PBE predicts that InAlN2 in R-3m (on the lattice of ScAlN2) has a calculated Eg (direct) of 2.717 eV. Experimentally, Al0.5In0.5N (alloy, wurtzite, P63mc) has an optical gap of 2.56 eV (film, sputtered on sapphire, degenerate n-type 10^20-10^21 cm-3, Burstein-Moss shifted).